{"compound": "trigonal Cd6S3Se2Te", "space_group": "#157", "system": "-1.5% strain applied along the [1-100] axis", "method": "Stillinger-Weber (force field)", "E(ε) − E(0) [meV/atom]": 1.668, "applied uniaxial stress (σ > 0 for tension) [GPa]": -1.309}
{"compound": "NiAgIr2", "space_group": "P4mm", "method": "SevenNet-0 (machine-learned potential)", "B_0 [GPa]": 188}
{"compound": "rhombohedral LaAgO2", "space_group": "#166", "method": "PBEsol", "volume per atom [Å^3/atom]": 18.9}
{"compound": "monoclinic ordered GeS0.5Te0.5", "space_group": "#8", "system": "-2.4% strain applied along the [100] axis", "method": "HSE06", "calculated E_g^dir [eV]": 0.903}
{"compound": "orthorhombic ordered Si0.125Ge0.875", "space_group": "#38", "system": "+1% strain applied along the [010] axis", "method": "PBE", "frequency of the lowest Γ-point optical mode (negative values denote imaginary frequencies) [1/cm]": 59.91}
{"compound": "ZnSnN2", "space_group": "R3m", "method": "PBE", "remark": "without LO-TO splitting", "highest phonon wavenumber at q = 0 (without LO–TO splitting) [1/cm]": 602}
{"compound": "tetragonal BaAl4", "space_group": "#139", "method": "PBEsol", "volume per atom [Å^3/atom]": 23.0}
{"compound": "TiSn2S3Se3", "system": "free-standing 2D crystal, uniaxial strain ε_xx = +0.5%, x ∥ shortest lattice vector", "method": "r²SCAN", "mean distance to the closest neighbouring atom [Å]": 2.532, "geometric thickness (center to center of the outermost atoms) [Å]": 2.942, "shortest center-to-vertex distance in the S coordination polyhedron [Å]": 2.396, "distance from S to its farthest first-shell neighbor [Å]": 2.633, "in-plane strain perpendicular to the loading direction [%]": -0.154}
{"compound": "Al6P5As", "space_group": "P3m1", "method": "PBE", "ΔH_f [eV atom⁻¹]": -0.60}
{"compound": "cubic PtAu", "space_group": "#221", "method": "r²SCAN", "volume per atom [Å^3/atom]": 16.5}
{"compound": "cubic Sc3TiN4", "space_group": "#221", "method": "RPBE", "volume per atom [Å^3/atom]": 11.2}
{"compound": "cubic TaGe", "space_group": "#216", "method": "LDA", "remark": "without LO-TO splitting", "highest phonon wavenumber at q = 0 (without LO–TO splitting) [1/cm]": 249}
{"compound": "tetragonal NaMgSb", "space_group": "#129", "method": "PBEsol", "ΔH_f [eV atom⁻¹]": -0.51}
{"compound": "hexagonal Pd6Ge2Si", "space_group": "#174", "method": "PET-OMat-S (machine-learned potential)", "remark": "without LO-TO splitting", "highest phonon wavenumber at q = 0 (without LO–TO splitting) [1/cm]": 303}
{"compound": "cubic CaVO3", "system": "at a pressure of 9 GPa", "method": "PBE+U", "electronic density of states near the Fermi level (within about 0.2 eV) [states/eV per atom]": 0.253, "spin polarization near the Fermi level [%]": 100}
{"compound": "chalcopyrite AgInTe2", "method": "r²SCAN", "density [g/cm^3]": 5.825, "mean distance to the closest neighbouring atom [Å]": 2.801, "a-axis lattice constant [Å]": 6.515, "unit-cell edge length c [Å]": 12.84, "mean distance d_avg of the 4 nearest atoms from the In site [Å]": 2.821, "measured": "density 6.12 g/cm³ (chalcopyrite, X-ray), a = 6.42, c = 12.59 Å (chalcopyrite, 298 K)"}